Computed values

formula, symmetry, case, functional, remark, result
FePt2Zn, P4/mmm, -1.2% biaxial strain in the (001) plane, LDA, -, average DOS within approximately ±0.2 eV of the Fermi level 0.507 states/eV per atom; mean Fermi velocity ⟨vF⟩ 5.480 10⁵ m/s; spin polarization near the Fermi level -31.13 %; maximum local spin moment 2.739 μB; atomic orbital magnetic moment (most magnetic element) 0.093 μB; E(ε) − E(0) 3.395 meV per atom
AgTeS₂, #31, "+2% biaxial strain in the (010) plane, other dimensions held", r2SCAN, "doubtful: the average over energy may be far from the value at the Fermi level itself, and can even change the other way", average DOS within approximately ±0.2 eV of the Fermi level 0.169 states/eV per atom
AuFe₄Mo, #216, -2% biaxial strain in the (001) plane, PBEsol, doubtful, average DOS within approximately ±0.2 eV of the Fermi level 0.883 states/eV per atom; spin polarization near the Fermi level -19.76 %; maximum local spin moment 1.672 μB; E(ε) − E(0) 12.09 meV per atom; average in-plane stress (tensile positive) -8.011 GPa
Al₂MoV₃C₂, #156, -, r2SCAN, -, average DOS within approximately ±0.2 eV of the Fermi level 0.543 states/eV per atom
In₃Rh₄Sc, #166, -, vdW-DF-cx, -, average DOS within approximately ±0.2 eV of the Fermi level 0.540 states/eV per atom
TaNbIr6, P-6m2, +3% biaxial strain in the (0001) plane, TM, -, average DOS within approximately ±0.2 eV of the Fermi level 0.397 states/eV per atom; E(ε) − E(0) 55.64 meV per atom; average in-plane stress (tensile positive) 18.81 GPa
Ca4MgIn3, R-3m, -, PBEsol+SOC, -, average DOS within approximately ±0.2 eV of the Fermi level 0.485 states/eV per atom
VWGe, P4/nmm, -, PBEsol, -, average DOS within approximately ±0.2 eV of the Fermi level 0.943 states/eV per atom